cubic ZnTe, +3% shear strain between [001] and [110] | DFT-PBEsol | calculated electronic band gap 1.1 eV [experiment: unstrained ZnTe (F-43m): band gap = 2.2 eV (approximate)]